| crystal | symmetry | system | method | remark | ΔEf [eV] |
|---|---|---|---|---|---|
| HfZrN2O | Cm | neutral missing Hf atom (v_Hf) (site 1 of 3), 30-atom supercell, referenced to the pure elements | r²SCAN | doubtful | 10.15 |